Compound & Space group & System & Functional & Remark & Result \\
\hline
Ca3In2Ge3O12 & Ia-3d & - & r2SCAN & - & density 5.04 g/cm^3; energy relative to competing phases -52 meV/atom; crystal binding energy relative to isolated atoms 5.25 eV atom⁻¹ \\
SmNi4Sn2 & No. 140 & - & r2SCAN & - & density 9.10 g/cm^3; energy relative to competing phases -3 meV/atom; electronic density of states at the Fermi level N(EF) 0.58 per eV per atom \\
RbK3Li12Si4O16 & No. 87 & - & r2SCAN & - & density 2.76 g/cm^3; energy relative to competing phases 7 meV/atom; crystal binding energy relative to isolated atoms 4.89 eV atom⁻¹ \\
MgGa(HAsO4)(AsO4)·2H2O & No. 4 & - & r2SCAN+rVV10 & - & average volume per atom 10.4 Å³ per atom \\
LiCu2 & No. 227 & - & r2SCAN & - & average volume per atom 13.3 Å³ per atom \\
Ag8MgAs7Se16 & No. 2 & - & r2SCANh & - & calculated electronic band gap 0.00 eV \\
Mg2AsN3 & No. 36 & - & r2SCAN & - & depth of the hole polaron level 0.90 eV; self-trapping energy of the hole polaron 0.11 eV \\
Mo2GaC MAX phase & No. 194 & (0001) slab & r2SCAN & - & energy of nitrogen adsorption with the regularized-restored SCAN (r²SCAN) functional -1.68 eV; energy of oxygen adsorption with the regularized-restored SCAN (r²SCAN) functional -1.56 eV; difference in adsorption energies (N minus O) at the r²SCAN level -0.12 eV \\
double perovskite Ba2MgOsO6 & - & - & r2SCAN & - & elongation of the equilibrium crystal shape 1; flatness of the equilibrium crystal habit 1; average surface energy γ_avg of the Wulff particle 1.101 J m⁻²; formation energy of a 5-nanometer particle -2.346 eV atom⁻¹ \\
calcium selenogallate & No. 164 & - & r2SCAN+rVV10 & - & exfoliation energy per unit area 15.7 meV Å⁻²; exfoliation energy excluding the vdW contribution 3.22 meV Å⁻² \\
Mg2ZnBN3 & P63/mmc & - & HSE06 & - & calculated electronic band gap 2.10 eV \\
thallium bismuth sulfide & No. 166 & - & r2SCAN+rVV10 & - & density 7.40 g/cm^3; energy relative to competing phases -22 meV/atom; crystal binding energy relative to isolated atoms 3.25 eV atom⁻¹ \\
Pr3Re2O9 & P-1 & (010) surface & r2SCAN & - & E_surf 1.12 J m⁻² \\
LiBa2Fe2N3 & No. 15 & - & r2SCAN & - & largest site-resolved magnetic moment 2.48 μB; μ_0M_s 0.00 T; energy advantage of parallel spin alignment over the best alternative arrangement -435 meV per magnetic atom \\
Sr4CoNbO8 & No. 65 & - & HSE06 & - & calculated electronic band gap 3.74 eV \\
Sb4Te2SeS3 & No. 26 & - & DD-r2SCANH with spin-orbit coupling & - & calculated electronic band gap 0.89 eV \\
Sr2Mg3Al & No. 194 & - & r2SCAN+rVV10 & - & average volume per atom 28.8 Å³ per atom \\
CaY2Te3 & No. 164 & - & r2SCAN+rVV10 & - & average volume per atom 29.9 Å³ per atom \\
Pr2GeAs & Cmcm & - & r2SCAN & - & average volume per atom 27.4 Å³ per atom \\
Na2Mg(SO3)2·2H2O & No. 2 & scheme: MBD-FI, parts: layers & HSE06+TS (on r2SCAN+rVV10's structures) & unreliable with an alkali metal & HSE06+TS exfoliation energy 47.8 meV Å⁻² \\
Sc2MoO6 & P42/mnm & - & r2SCAN & - & energy of the self-trapped electron level below the conduction band edge 1.28 eV; self-trapping energy of the electron polaron 0.52 eV \\
Sr3CoGaO6 & No. 167 & spin-paired calculation & r2SCAN & - & modulus of elasticity in shear 74.4 GPa; Young's modulus 188 GPa \\
Y3Pd2 & No. 148 & - & r2SCAN & - & density 6.49 g/cm^3; energy relative to competing phases 13 meV/atom; crystal binding energy relative to isolated atoms 4.84 eV atom⁻¹; electronic density of states at the Fermi level N(EF) 1.03 per eV per atom \\
Ba2Cd(BO3)2 & No. 12 & - & HSE06 & - & calculated electronic band gap 4.99 eV \\
Cu2ZrTe3 & No. 12 & (10-1) slab & PBEsol & - & WF 4.29 eV \\
Cu4Ag & P4/nmm & - & r2SCAN & - & ΔEf 0.05 eV atom⁻¹ \\
NdHBr2 & No. 194 & - & r2SCAN+rVV10 & - & compression modulus 28 GPa \\
Y2Ag5Al5 & No. 47 & - & r2SCAN & - & compression modulus 99 GPa \\
Co6Si2B & No. 189 & (11-21) slab & r2SCAN & on the CoB side of (11−21), O next to Co, H to B and Co & dissociation barrier of adsorbed H2O (r2SCAN) 0.78 eV; kinetic barrier to dissociative adsorption of H2O gas with the r2SCAN meta-GGA 0.18 eV; r2SCAN transition-state energy for H2O dissociation 0.181 eV \\
Sr3Hg2Tl & No. 65 & (010) slab & RPBE & relaxed again to a volume 10% larger than its try's & N adsorption energy (RPBE) 0.59 eV \\
BiInO2 & No. 166 & - & r2SCAN+rVV10 & - & average volume per atom 16.6 Å³ per atom \\
ZrCu & P21/m & (001) surface & RPBE & relaxed again into space group Cmcm & H adsorption energy (RPBE) -0.65 eV \\